hexagonal Ti3Co3Ge2Si in P-6, (0001) plane strained biaxially by +2% by DFT (PBE) → volume 13.8 Å³ per atom
platinum(IV) selenide, two-dimensional crystal, both in-plane lattice constants changed by +3% by PET-MAD-S 1.6 (machine-learned potential) (remark: without LO-TO splitting) → highest zone-center phonon 224 cm⁻¹
LiAgSb2O6 in R32 by MACE-MPA-0 (machine-learned potential) → elastic constant C44 21.18 GPa, Poisson's ratio (Hill average) 0.365, longitudinal speed of sound in a polycrystal 5.625 km/s, transverse speed of sound in a polycrystal 2.591 km/s, elastic Debye temperature 381.3 K
TaNb3N4 in C2 by MACE-MPA-0 (machine-learned potential) → formation energy -0.99 eV per atom